First-principles data

Formula, Symmetry, Case, Theory, Calculated occupied-unoccupied gap [eV]
Ga5AlAs6, P1, "neutral As-on-Ga antisite (site 3 of 5), 24-atom cell", WC, 0.000